Computed values

Compound & Functional & Remark & Thermochemical threshold at 0 K [eV] \\
\hline
electron-impact dissociative attachment of TiCl(OH)$_{2}$ gas forming Ti(OH)$_{2}$ and Cl⁻ & B2GP-PLYP-D3(BJ)//ωB97X-D3(BJ) & not checked against measurements & 1.31 \\